DFT results

Task: estimate the r2SCAN result for MgZr5 (P4/mmm).
Answer: Mg–Mg nearest-neighbor distance 3.17 angstrom and Zr–Zr nearest-neighbor distance 3.17 angstrom

Q: What does r2SCAN give for Ba16Nb5N19 (P-1)?
A: The bulk modulus B is 61 GPa.

Task: estimate the r2SCAN result for ordered TiGe1.5Si0.5 (C2221).
Answer: bare Drude plasma energy 5.01 eV, minimum unscreened plasma energy over polarizations 4.85 eV, lowest volume plasmon energy E_p 18.78 eV, solar absorptance α_s (opaque) 44 %, visible light transmittance of a 10 nm film 21 % and hyperbolic bandwidth 0.00 eV

Q: What does r²SCAN shifted to the HSE06 gap give for BiTi4S8 (C2)?
A: The computed E_onset − E_g is 0.10 eV, the E_onset (direct absorption, α = 10/μm) is 1.33 eV, the direct absorption coefficient at 589 nm is 31 per μm and the limiting efficiency of a 0.5-micrometre-thick solar cell based on the direct absorption spectrum is 28.2 %.

Task: estimate the r2SCAN result for HfTaFe (I4mm).
Answer: DOS at E_F 0.75 per eV per atom

Task: estimate the r2SCAN result for CoIr (C2/m).
Answer: DOS at E_F 0.92 per eV per atom

Task: estimate the r²SCAN+rVV10 result for KHg2AuBr8 (P-1).
Answer: enthalpy of formation -0.63 eV per atom

Q: What does r2SCAN give for LaCoSi2 (R-3m)?
A: The first-neighbor distance r(Co–Si) is 2.33 angstrom and the first-neighbor distance r(La–Si) is 3.10 angstrom.